First-principles data

[r2SCAN+rVV10] amorphous SiO2 with 4.1 OH per nm², band of the O-H stretch of hydrogen-bonded OH bonded to Si (the highest in wavenumber of 3 such; one mode per cell) at the reacting site before the step O-H* + O-Hf(C5H5)(NMe2)2* → (O)2Hf(C5H5)(NMe2)* + HNMe2 (earlier: HfCp(NMe2)3 binds at O-H and loses NMe2 as HNMe2), 1.5 nm² cell (remark: one small patch, and a learned potential made the glass): mean length of the stretching bonds = 0.976 Å, Cartesian force constant between the bond's two atoms (along the bond) = 42.8 eV/Å², hydrogen-bond length from H to O = 1.91 Å
[r2SCAN+rVV10] bare Si(001)-2×1, band of the Si-H stretch of SiH bonded to three Si (one mode per cell) at the reacting site after the step SiH2Cl2(g) → SiHCl2* + H* (at the two atoms of one dimer (bare Si and bare Si)), 2.4 nm² cell (remark: the product may have lower forms): mean length of the stretching bonds = 1.492 Å, Cartesian force constant between the bond's two atoms (along the bond) = 16.2 eV/Å²